Simulation summary

## As-substituted 2H-MoTe2 (P63/mmc, 1% of Te replaced, N_As = 2.6×10²⁰ cm⁻³), layered bulk, periodic dopants (q = 0), undoped r2SCAN+rVV10 cell, w/o SOC
LAK on r2SCAN+rVV10 geometries results
remark: the same calculation in HSE06 missed its lab check; the sampled k-points may miss some valleys
optical effective mass m*_opt of the dopant-free host with as many holes and a uniform neutralizing background: 1.14 mₑ
ħω_p (unscreened, undoped host with jellium background, equal hole density): 0.561 eV

## Al-site-doped AlSb (F-43m) with 2.7×10²⁰ Zn atoms per cm³ (1.56% of that sublattice), periodic dopant array, charge state q = 0, cell fixed to the undoped r2SCAN+rVV10 lattice, no SOC
r²SCAN results
remark: the same calculation in HSE06 missed its lab check
rigid-band optical mass of the undoped host at the same hole density: 0.400 mₑ
bare plasma energy for the same number of holes in the rigid bands of the undoped host: 0.960 eV

## SiGe (F-43m) with V on 3.12% of the Ge sites (7.3×10²⁰ cm⁻³), ordered alloy, periodic array of neutral dopants, at the undoped r2SCAN lattice, no spin-orbit coupling
r²SCAN results
remark: the same calculation in HSE06 missed its lab check
rigid-band optical mass of the undoped host at the same hole density: 0.317 mₑ
bare plasma energy for the same number of holes in the rigid bands of the undoped host: 1.78 eV

## Si3Ge:Te (P-4m2, [Te] = 3.8×10²⁰ cm⁻³, 3.12% of Ge sites), ordered alloy, periodic dopants in charge state q = 0, undoped lattice parameters from r2SCAN, w/o SOC
LAK on r2SCAN geometries results
remark: the same calculation in HSE06 missed its lab check; the sampled k-points may miss some valleys
electron optical mass in the jellium-doped pure host at equal carrier density: 0.455 mₑ
bare plasma energy of the jellium-doped host at the same electron density: 1.51 eV

## 2H-WSe2 (P63/mmc) with Cl on 2.08% of the Se sites (6.7×10²⁰ cm⁻³), bulk layered crystal, periodic array of neutral dopants, at the undoped r2SCAN+rVV10 lattice, no spin-orbit coupling
HSE06 on r2SCAN+rVV10 geometries results
remark: this method missed its lab check
electron optical mass (pristine host, rigid-band model, same carrier concentration): 0.534 mₑ
unscreened plasma energy E_p for an equal density of conduction electrons in the frozen band structure of the undoped crystal: 1.32 eV

## HfS2 (P-3m1) with Br on 1.04% of the S sites (3.1×10²⁰ cm⁻³), bulk layered crystal, periodic array of neutral dopants, at the undoped r2SCAN+rVV10 lattice, no spin-orbit coupling
r2SCAN on r2SCAN+rVV10 geometries results
remark: the same calculation in HSE06 missed its lab check
electron optical mass (pristine host, rigid-band model, same carrier concentration): 0.668 mₑ
unscreened plasma energy E_p for an equal density of conduction electrons in the frozen band structure of the undoped crystal: 0.800 eV

## Ta-substituted 2H-MoS2 (P63/mmc, 3.12% of Mo replaced, N_Ta = 5.8×10²⁰ cm⁻³), layered bulk, periodic dopants (q = 0), undoped r2SCAN+rVV10 cell, w/o SOC
HSE06 on r2SCAN+rVV10 geometries results
remark: this method missed its lab check
rigid-band optical mass of the undoped host at the same hole density: 0.790 mₑ
bare plasma energy for the same number of holes in the rigid bands of the undoped host: 1.00 eV